Calculated properties

crystal, system, functional, remark, result
unsupported (001) nanosheet comprising 8 cationic layers of t-HfO₂ (P42/nmc), "Miller indices based on a 3.6 × 3.6 × 5.2 Å unit cell, relaxed in-plane lattice constants, areas taken before relaxation, unpassivated", HSE06 on r2SCAN+rVV10 geometries, "not checked against measurements; the film left that phase as it relaxed, and what it became depends on the search", slab energy in excess of the bulk crystal divided by the total area of both surfaces 0.768 J/m²; energy with respect to the bulk monoclinic (P21/c) phase 307.1 meV per cation; unsigned vacuum potential jump ΔV_vac between opposite faces 0.00 eV
"substrate-free ZrO₂ film with a thickness of 8 cation layers, cut parallel to the (101) plane of the polar Pca21 crystal", "top and bottom surfaces each with 3 adsorbed HF per 37 Å² cell, polar direction c", one-shot HSE06 on r2SCAN+rVV10 orbitals and geometries, not checked against measurements; includes the effect of the field from its faces' net charge; it may have no barrier to the lower form; only metastable, "surface excess energy per unit area relative to the parent crystal and gaseous HF at 0 K, averaged over both sides -0.628 J/m²; energy with respect to the bulk monoclinic (P21/c) phase and isolated HF at 0 K -119.3 meV per cation; adsorption energy per HF relative to the bare film (negative if favorable) -1.858 eV"
a free-standing (001) film of 6 cation layers cut from tetragonal (P42/nmc) Hf0.5Zr0.5O2, "indexed on a 3.6 × 3.6 × 5.2 Å cell, Hf and Zr in alternate planes, in-plane lattice relaxed, with areas as cut, bare", one-shot HSE06 on r2SCAN+rVV10 orbitals and geometries, "not checked against measurements; the film left that phase as it relaxed, and what it became depends on the search", slab energy in excess of the bulk crystal divided by the total area of both surfaces 0.803 J/m²; energy with respect to the bulk monoclinic (P21/c) phase 339.8 meV per cation